Simulation summary

Zr₃SiO₄ (space group Imm2, orthorhombic); GGA-PBEsol; formation energy: -2.23 eV/atom
InAlN₂ (space group P3m1, trigonal); SevenNet-0 (machine-learned potential); lowest optical phonon at the zone centre (negative if imaginary): 66.74 cm⁻¹
La₂PdNiSi₄ (space group Amm2, orthorhombic); GGA-PBE; volume: 19.4 Å³/atom
NbMoN2 (space group P-3m1), -1% biaxial strain in the (0001) plane; r²SCAN+rVV10; density of states within about 0.2 eV of the Fermi level: 0.383 states/eV per atom; mean Fermi velocity: 6.189 10⁵ m/s
InGaAlP3 (space group P3m1); GGA-PBE; formation energy: -0.39 eV/atom
NbWS₂Te₂, freestanding sheet, +0.5% in-plane biaxial strain; MS2 (remark: doubtful); work function: 4.98 eV
HgS (space group I4/mmm, tetragonal); DFT-LDA; density of states within about 0.4 eV of the Fermi level: 0.385 states/eV per atom
normal spinel Mg2TiO4 (space group Fd-3m); r2SCAN meta-GGA; lowest optical phonon at the zone centre (negative if imaginary): 209.9 cm⁻¹; mean electronic relative permittivity: 3.561; long-wavelength refractive index (mean over directions): 1.887; birefringence (extraordinary less ordinary index): 0.000 [expt.: refractive index = 1.959 (cubic, at 589 nm)]
W2MnFe (space group P4/mmm); GGA-PBE; lowest optical phonon at the zone centre (negative if imaginary): 112.1 cm⁻¹
VCoSi (space group Pnma, orthorhombic), +3% (001) biaxial strain; DFT-LDA (remark: doubtful: the average over energy may be far from the value at the Fermi level itself, and can even change the other way); density of states within about 0.4 eV of the Fermi level: 0.811 states/eV per atom
Ba₃SnTi₂O₉ (space group P4/mmm, tetragonal), at a pressure of 16 GPa; GGA-PBE; change in volume: -8.197 %
Ti3VAl2C2 (space group P3m1); GGA-PBEsol; density of states within about 0.2 eV of the Fermi level: 0.418 states/eV per atom